With DFT (r2SCAN), we obtain for orthorhombic Co2NbP2Ta (space group Pmn21) a density of states N(E) averaged over approximately EF ± 0.4 eV of 0.663 states/eV per atom and an excess enthalpy over a mechanical mixture of Pnma TaCoP and Pnma NbCoP of -1.466 meV atom⁻¹.
Calculations on the point defect Se_B in hexagonal BPt3 (space group P6322) (substitution level 1/6) with SCAN yield a density of states N(E) averaged over approximately EF ± 0.4 eV of 0.496 states/eV per atom.
Calculations on monoclinic AgAl4 (space group C2/m) with hybrid DFT (HSE06) yield a density of states N(E) averaged over approximately EF ± 0.4 eV of 0.300 states/eV per atom.
With DFT (r2SCAN), we obtain for P substituting for Te (site 1 of 2) in In4BiTe3 (space group I4/mmm) (1 in 12) a density of states N(E) averaged over approximately EF ± 0.4 eV of 0.324 states/eV per atom.
With hybrid DFT (HSE06), we obtain for Cr substituting for Pt in ZrPtSe2Te2 (space group P-3m1) (1 in 4) a density of states N(E) averaged over approximately EF ± 0.4 eV of 0.207 states/eV per atom, a near-EF spin polarization of 8.28 %, a total spin moment per cell of 2.691 Bohr magnetons and a maximum local spin moment of 3.237 Bohr magnetons.
With AM05, we obtain for monoclinic Ag2AlTe3 (space group Cc) a density of states N(E) averaged over approximately EF ± 0.4 eV of 0.463 states/eV per atom.
With DFT (LDA), we obtain for tetragonal In3Sc12Sn (space group P4/mmm) a density of states N(E) averaged over approximately EF ± 0.4 eV of 1.506 states/eV per atom.
Calculations on the point defect V_P (q = 0) in tetragonal CaFeIrP2 (space group I-4m2) (25-atom supercell) with DFT (r2SCAN) yield a density of states N(E) averaged over approximately EF ± 0.4 eV of 0.434 states/eV per atom.
With DFT (r2SCAN), we obtain for monoclinic S2SbSc4Te (space group P2/m) a density of states N(E) averaged over approximately EF ± 0.4 eV of 0.468 states/eV per atom, a Voigt–Reuss–Hill shear modulus of 53.24 GPa, a polycrystalline Young's modulus (Hill) of 131.8 GPa, a Poisson's ratio (Voigt–Reuss–Hill average) of 0.238, an isotropic aggregate VP of 5.671 km/s and a transverse acoustic velocity vT in polycrystalline form of 3.324 km/s.
Calculations on the point defect Li_Cu in cubic Al8Cu3Ru (space group Pm-3m) (substitution level 1/6) with hybrid DFT (HSE06) yield a density of states N(E) averaged over approximately EF ± 0.4 eV of 0.347 states/eV per atom.
Calculations on a neutral Mg-on-Bi antisite in Mg4Bi3 (space group I-43d) (28-atom cell) with HSE12 yield a density of states N(E) averaged over approximately EF ± 0.4 eV of 0.262 states/eV per atom.
With r2SCAN+SOC, we obtain for the point defect Zn_Cu in tetragonal AgCu2Ga2 (space group P4/mbm) (substitution level 1/12) a density of states N(E) averaged over approximately EF ± 0.4 eV of 0.205 states/eV per atom.